Within HSE06, a (1 1 0)-oriented AlCuHfIr surface (F-43m) (film 4.4 angstroms in thickness) (remark: doubtful: it includes the strain energy of another functional's geometry) is found to have a specific surface energy of 1.77 J m-2.
Within HSE06, a (1 0 0)-oriented CuLaS2 surface (Pnma) (film 14.3 angstroms in thickness) is found to have a specific surface energy of 0.49 J m-2.